Task: estimate the PBEsol ΔSCF on r²SCAN+rVV10 geometries result for a surface Mg atom (bonded to 5 O, and to N of the adsorbate; 0.1 Å above the adsorbate-free surface's top heavy atom; one of 2 alike) beside intact adsorbed SiMe2(NMe2)2 on clean MgO(100) surface (0.71 nm⁻² coverage) (remark: its lab check passed, but had no case like this; its calibration, in a metal, may not carry over).
Answer: Mg 2p3/2 binding energy (referenced to the vacuum level of the adsorbate-free surface, calibrated to one measured line) 53.49 eV

Q: What does PBEsol ΔSCF on r²SCAN+rVV10 geometries give for a Mg atom (in C5H5Mg; bonded to 5 C, and to 3 N of the surface) of the adsorbed product of the step N-H* + MgCp2 → N-Mg(C5H5)* + CpH on TiN(111) slab capped by a complete layer of NH in place of the next N plane (1.08 nm⁻² coverage) (remark: its lab check passed, but had no case like this; an idealized termination; its calibration, in a metal, may not carry over; the product may have lower forms)?
A: The BE(Mg 2p3/2) relative to the Fermi edge with single-line experimental calibration is 50.20 eV.